First-principles data

Task: estimate the r2SCAN result for PbMgSr2S4 [P2/m].
Answer: average electron effective mass 0.38 m0

Q: What does r2SCAN+D3(BJ)-ATM give for ZnCdMg2Se3S [Amm2]?
A: The average electron effective mass is 0.18 m0.

Task: estimate the HSE12 result for SrBa2As2 [P-3m1].
Answer: average electron effective mass 0.40 m0

Task: estimate the LDA result for ZrSc2CaO6 [R3].
Answer: average electron effective mass 2.66 m0

Q: What does TM give for Tl3YLa2S3TeSe2 [P1] (remark: doubtful)?
A: The average electron effective mass is 0.79 m0.

Task: estimate the LDA result for Al4AsSb3 [Pmm2].
Answer: average electron effective mass 0.20 m0

Task: estimate the AK13 result for Ba2AgSb [R3m].
Answer: average electron effective mass 0.80 m0

Task: estimate the HSE06+D3(BJ) result for C2ZnN2S2 [P21/c].
Answer: average electron effective mass 0.89 m0

Q: What does TM give for Be5Se2Te3 [I-4m2]?
A: The average electron effective mass is 0.40 m0.

Task: estimate the r2SCAN+rVV10 result for Li2Sr2BrCl5 [P1].
Answer: average electron effective mass 0.42 m0

Q: What does r2SCAN give for SnCaSr2Te3Se [Pm] (remark: doubtful)?
A: The average electron effective mass is 0.41 m0.

Q: What does HSE06 give for Sn2CdPb3S6 [Amm2]?
A: The average electron effective mass is 0.25 m0.

Q: What does r2SCAN give for Ag2AlF5 [Immm]?
A: The average electron effective mass is 0.57 m0.

Task: estimate the mTASK result for Na3ScP2O8 [C2/m] (remark: doubtful).
Answer: average electron effective mass 3.70 m0

Task: estimate the LDA result for InTlCaBr4 [Cm].
Answer: average electron effective mass 0.53 m0

Task: estimate the PBEsol result for Y2AgAuS4 [Pm] (remark: doubtful).
Answer: average electron effective mass 0.31 m0